Computed values

Q: What does DFT (PBEsol) give for a neutral native P interstitial in ordered In₀.₄Ga₀.₆P (space group C2) (30-atom simulation cell)?
A: The total magnetic moment per cell is 0.998 Bohr magnetons and the largest atomic spin magnetic moment is 0.193 Bohr magnetons.

Task: estimate the r2SCAN+D3(BJ)-ATM result for Ag1 Be1 O4 V1 (space group I4̄).
Answer: calculated largest energy gap near the Fermi level 2.359 eV and calculated energy separation between the highest filled and lowest empty states 2.359 eV

Task: estimate the hybrid DFT (HSE06) result for the (100) surface of BaPd2GaSb (space group P4/nmm) (4.6 Å film).
Answer: DOS within ~0.2 eV of EF 0.431 states/eV per atom

Task: estimate the hybrid DFT (HSE06) result for Br replacing O in rutile GeO₂ (space group P4₂/mnm) (substituted fraction x = 1/16).
Answer: calculated largest energy gap near the Fermi level 2.522 eV and calculated energy separation between the highest filled and lowest empty states 0.000 eV
As measured, undoped GeO2 (rutile, P42/mnm) has a band gap of 4.68 eV.